Ta2GaC MAX phase [P63/mmc], W substituting for Ta, 1 in 16 by vdW-DF → electronic density of states near the Fermi level (within about 0.4 eV) 0.372 states/eV per atom
orthorhombic ordered YAs0.75Sb0.25 [Cmmm] by MS-B86bl → electronic density of states near the Fermi level (within about 0.4 eV) 0.119 states/eV per atom
tetragonal Ca2Ir2GaSi [P4mm], neutral interstitial oxygen (O_i), 24 atoms/cell by HSE06 hybrid DFT → electronic density of states near the Fermi level (within about 0.4 eV) 0.314 states/eV per atom
orthorhombic LaTiO3 [Pnma], Bi substituting for Ti, 1 in 8 by DFT-LDA → electronic density of states near the Fermi level (within about 0.4 eV) 0.484 states/eV per atom
triclinic Y5Ir2 [P-1] by HSE06 hybrid DFT → electronic density of states near the Fermi level (within about 0.4 eV) 0.759 states/eV per atom
tetragonal ordered ScBiTe0.5Se0.5 [P4mm] by r2SCAN meta-GGA → electronic density of states near the Fermi level (within about 0.4 eV) 0.296 states/eV per atom, formation energy referenced to the P4/nmm phases of ScBiTe and ScBiSe 21.88 meV per atom
tetragonal Fe5Pt3Ni2 [P4/mmm] by DFT (PBEsol) (remark: doubtful) → electronic density of states near the Fermi level (within about 0.4 eV) 0.827 states/eV per atom, spin polarisation near the Fermi level -41.38 %
rhombohedral In3Te4 [R-3m], bromine replacing tellurium (Br_Te) (3-fold site), site fraction 1/16 by mBEEF (remark: doubtful) → electronic density of states near the Fermi level (within about 0.4 eV) 0.234 states/eV per atom
tetragonal V2Ir3Zn [P4/mmm], neutral zinc on the vanadium site (Zn_V), 24 atoms/cell by r2SCAN meta-GGA → electronic density of states near the Fermi level (within about 0.4 eV) 0.679 states/eV per atom
trigonal HfTaSe3Te [P3m1] by rev-vdW-DF2 → electronic density of states near the Fermi level (within about 0.4 eV) 0.375 states/eV per atom
trigonal CaYNi2As2 [P-3m1], neutral arsenic vacancy (V_As), 24 atoms/cell by SCAN → electronic density of states near the Fermi level (within about 0.4 eV) 0.531 states/eV per atom
Zn2VO4 [Imma] by DFT (PBEsol) → electronic density of states near the Fermi level (within about 0.4 eV) 0.402 states/eV per atom, spin polarisation near the Fermi level 84.10 %, highest spin moment of any atom 0.811 μB
tetragonal dicobalt germanide [P4/nmm], indium replacing germanium (In_Ge), site fraction 1/8 by DFT (PBEsol) → electronic density of states near the Fermi level (within about 0.4 eV) 1.138 states/eV per atom, spin polarisation near the Fermi level -58.48 %, net μ_spin per cell 15.27 μB, highest spin moment of any atom 1.168 μB
tetragonal BaCoSi [P4/nmm] by SOGGA → electronic density of states near the Fermi level (within about 0.4 eV) 0.730 states/eV per atom, spin polarisation near the Fermi level -1.47 %, highest spin moment of any atom 0.018 μB
hexagonal MgScGa [P63/mmc], neutral gallium vacancy (V_Ga), 36 atoms/cell by HSE12s → electronic density of states near the Fermi level (within about 0.4 eV) 0.325 states/eV per atom
Ti5Pt3 [Cmmm], neutral Pt vacancy (next to 4 Pt and 8 Ti), 32-atom cell by DFT (PBEsol) → electronic density of states near the Fermi level (within about 0.4 eV) 1.353 states/eV per atom
tetragonal LaAl3Si [I4mm] by DFT (PBEsol) → electronic density of states near the Fermi level (within about 0.4 eV) 0.465 states/eV per atom
tetragonal Sc4ZrAg3 [P4/mmm] by r2SCAN meta-GGA → electronic density of states near the Fermi level (within about 0.4 eV) 1.002 states/eV per atom
rhombohedral Pt2Te3 [R-3m] by DFT-LDA → electronic density of states near the Fermi level (within about 0.4 eV) 0.345 states/eV per atom
monoclinic MnFe4CoNi2 [P2/m], neutral manganese on the nickel site (Mn_Ni), 32 atoms/cell by r2SCAN meta-GGA → electronic density of states near the Fermi level (within about 0.4 eV) 0.861 states/eV per atom, spin polarisation near the Fermi level -46.94 %, net μ_spin per cell 69.71 μB, highest spin moment of any atom 3.224 μB
cubic Hf2AgS4 [Fd-3m] by DFT-LDA → electronic density of states near the Fermi level (within about 0.4 eV) 0.387 states/eV per atom
tetragonal MgTiCu4In2 [P4/mmm], neutral copper vacancy (V_Cu), 32 atoms/cell by DFT (PBEsol) → electronic density of states near the Fermi level (within about 0.4 eV) 0.380 states/eV per atom
triclinic Sc3S4 [P-1], phosphorus replacing sulfur (P_S) (4-fold site), site fraction 1/16 by DFT-LDA → electronic density of states near the Fermi level (within about 0.4 eV) 0.273 states/eV per atom
tetragonal MgLaPd2Ga [I-4m2], germanium replacing gallium (Ge_Ga), site fraction 1/5 by r2SCAN+rVV10 → electronic density of states near the Fermi level (within about 0.4 eV) 0.566 states/eV per atom